First-principles data

Formula; Case; Theory; Remark; Permeation barrier (highest point on the lowest-barrier path through the glass, relative to the free gas) [eV]; Energy barrier for diffusion along the easiest path through the glass (highest point minus lowest-energy site) [eV]
GeSe₂ (amorphous); one CO molecule, bottleneck of one cell, d(center–nearest atom) = 2.44 Å in the unperturbed host, guest–host d_min = 2.87 Å for O···Se; PBE0-D3(BJ) on r²SCAN+rVV10 geometries; "not checked against measurements; a learned potential made the glass; what the saddle joins is unconfirmed; the top is approximate, as no saddle converged"; 0.32; 0.61